Relaxed structures from a DFT study of the reaction Ni(CO)4* → Ni(CO)3* + CO* on Ni-terminated δ-Ni2Si(100) (axes b < a < c) precovered with 2.9 N(CH3)2 per nm²

They can include metastable forms and reference structures, such as a clean host or a free molecule. Learned potentials proposed many of the starting structures, and made any amorphous part.

A slab (C6H18N3Ni48Si24), relaxed in rev-vdW-DF2 with the first 32 atoms held:
99
Lattice="10.2355 0 0 -0.551 10.2207 0 0 0 25" pbc="T T F"
Ni 0.311 1.679 6
Ni 7.85 4.234 6
Ni 5.154 6.789 6
Ni 2.457 9.344 6
Ni 4.737 0.949 6.646
Ni 2.041 3.504 6.646
Ni 9.58 6.059 6.646
Ni 6.883 8.614 6.646
Si 9.008 0.055 6.872
Si 6.311 2.61 6.872
Si 3.615 5.165 6.872
Si 0.918 7.72 6.872
Si 2.542 1.332 7.232
Si -0.155 3.887 7.232
Si 7.384 6.443 7.232
Si 4.687 8.998 7.232
Ni 8.507 2.226 7.459
Ni 5.81 4.782 7.459
Ni 3.114 7.337 7.459
Ni 0.417 9.892 7.459
Ni 6.777 0.401 8.104
Ni 4.081 2.956 8.104
Ni 1.384 5.511 8.104
Ni 8.923 8.067 8.104
Ni 0.762 2.154 8.508
Ni 8.3 4.709 8.508
Ni 5.604 7.264 8.508
Ni 2.907 9.819 8.508
Ni 9.268 0.329 9.154
Ni 6.571 2.884 9.154
Ni 3.874 5.439 9.154
Ni 1.178 7.994 9.154
Si 9.85 6.319 9.341
Si 7.127 8.899 9.341
Si 4.999 1.218 9.367
Si 2.296 3.78 9.367
Si 8.743 2.483 9.772
Si 6.038 5.021 9.79
Si 3.357 7.587 9.772
Si 0.643 10.13 9.787
Ni 2.778 1.582 9.915
Ni 7.624 6.696 9.871
Ni 0.088 4.138 9.962
Ni 4.925 9.254 9.962
Ni 4.489 3.387 10.53
Ni 7.218 0.903 10.555
Ni 1.861 5.979 10.555
Ni 9.304 8.469 10.582
Ni 0.321 1.727 11.019
Ni 7.909 4.267 11.02
Ni 5.184 6.85 11.02
Ni 2.504 9.356 11.019
Ni 4.7 0.89 11.616
Ni 1.984 3.463 11.616
Ni 9.539 6.027 11.59
Ni 6.853 8.572 11.59
Si 0.859 7.651 12.115
Si 8.391 10.213 12.116
Si 2.522 1.311 12.231
Ni 5.787 4.757 12.182
Si 7.377 6.434 12.166
Ni 0.392 9.866 12.167
Ni 8.452 2.194 12.318
Si 6.215 2.538 12.259
Si 3.549 5.065 12.259
Ni 3.084 7.281 12.318
Si -0.16 3.905 12.384
Si 4.705 8.994 12.384
Ni 6.781 0.384 12.883
Ni 4.038 2.911 12.904
Ni 1.367 5.514 12.883
Ni 8.935 8.078 13.054
N 9.334 3.13 13.892
N 3.971 8.211 13.892
H 0.598 1.646 14.142
H 7.831 4.611 14.149
H 5.532 6.791 14.149
H 2.409 9.629 14.142
C -0.057 2.283 14.749
C 8.436 3.921 14.75
C 4.809 7.358 14.75
C 3.08 9.01 14.749
N 8.96 8.103 14.874
H 0.267 6.682 15.061
H 7.457 9.564 15.062
H 7.755 3.241 15.289
H 4.167 6.64 15.289
H 9.533 1.636 15.365
H 0.565 2.909 15.415
H 2.469 8.33 15.365
H 3.672 9.665 15.415
H 9.024 4.499 15.484
H 5.354 7.975 15.485
C -0.37 7.326 15.688
C 8.135 8.964 15.689
H 0.284 7.983 16.302
H 8.755 9.652 16.303
H 9.307 6.683 16.401
H 7.524 8.37 16.402
